DFT results

HSE06 predicts that the Ta₃MoSi₂(110) surface (Fmm2, #42) (8.7 Å film) has a workfunction of 3.95 eV.
LDA predicts that the Rh₅Zn(101) surface (P4/mmm, #123) (7.8 Å film) has a computed band gap of 0.00 eV.
optB86b-vdW predicts that the (110) surface of SrSnS2 (P21/m) (8.8 Å film) has an IP of 3.83 eV.
r²SCAN gives a neutral Se-on-Bi antisite defect (site 1 of 2) in Pb₇Bi₄Se₁₃ (P1̄, #2) (48-atom cell) a mean outward displacement of first-shell atoms from the defect site of 0.026 angstrom and a largest atomic shift in the host crystal of 0.316 angstrom.
PBEsol predicts that TiRhCuSn (F4̄3m, #216) (remark: without LO-TO splitting) has a highest-frequency Γ mode without LO–TO splitting of 208 cm⁻¹.
HSE06 gives Sr2Rh3Sb4 (Fmmm) a computed band gap of 0.00 eV.
HSE06 predicts that a Zr dopant on a Ta site in Mg₂TaN₃ (C2/m, #12) (1 in 6) (remark: doubtful: it includes the strain energy of another functional's geometry) has a substitution energy E_sub of 1.28 eV.
r²SCAN predicts that the Y₄CoAg(100) surface (C2/c, #15) (12.2 Å film) (remark: doubtful: it includes the strain energy of another functional's geometry) has a specific surface energy of 1.13 J m-2.